Simulation summary

* 2H-WSe2 (P63/mmc) containing 2.0×10²¹ cm⁻³ substitutional Cl_Se defects (6.25% of Se sites), layered bulk, periodic dopants (q = 0), undoped r2SCAN+rVV10 cell, w/o SOC: TASK on r²SCAN+rVV10 geometries (remark: not checked against measurements) shift on doping of the fourth-lowest level into which the conduction band edge splits (majority spin) 0.112 eV, spectral weight of the fourth-lowest level into which the conduction band edge splits (majority spin) 14 %